HSE06 hybrid DFT gives Ga2GeTe [I-42d] a formation energy of -0.3 eV atom⁻¹.